Crystal  Symmetry  Functional  Remark  Result
Zr2Co3Al  R-3m  DFT (r2SCAN)  -  electronic density of states near the Fermi level (within about 0.2 eV) 0.818 states/eV per atom
TaP$_2$  C2/m, No. 12  PET-OMAD-S (machine-learned potential)  without LO-TO splitting  highest phonon wavenumber at q = 0 (without LO–TO splitting) 420 1/cm
WGeSi  I4mm  MACE-MPA-0 (machine-learned potential)  -  volume per atom 14.4 Å³ per atom
Hg$_3$NI$_3$  Pm, No. 6  mTASK  -  average electron effective mass 0.16 m₀
SrMgAgSn$_2$  I$\bar{4}$m2, No. 119  hybrid DFT (HSE06)  -  electronic density of states near the Fermi level (within about 0.2 eV) 0.196 states/eV per atom; VRH shear modulus G 26.76 GPa; aggregate Young's modulus Y (VRH) 67.59 GPa; elastic stiffness coefficient c$_{11}$ 78.84 GPa; elastic stiffness coefficient c$_{12}$ 26.78 GPa; elastic stiffness coefficient c$_{13}$ 29.98 GPa
YSc2AlN4  Pmmm  hybrid DFT (HSE06)  -  formation energy from the elements -1.69 eV per atom
Mg$_4$Se$_3$Te  Cm, No. 8  DFT (PBEsol)  -  ε(0) 7.6
CaAgGa$_2$Ge  I4mm, No. 107  r²SCAN-L  -  volume per atom 20.4 Å³ per atom